First-principles data

- Mo3LiRbO10 (Pnma, orthorhombic): r2SCAN shifted to the HSE06 gap n_∞ 2.02, high-frequency relative permittivity 4.07, refractive index n (λ = 589 nm) 2.08, long-wavelength birefringence 0.026, birefringence Δn at 589 nm 0.016, ν_d 23
- AcGa3B4O12 (R32, rhombohedral): r2SCAN shifted to the HSE06 gap n_∞ 1.78, high-frequency relative permittivity 3.18, refractive index n (λ = 589 nm) 1.80, long-wavelength birefringence 0.060, birefringence Δn at 589 nm 0.062, ν_d 67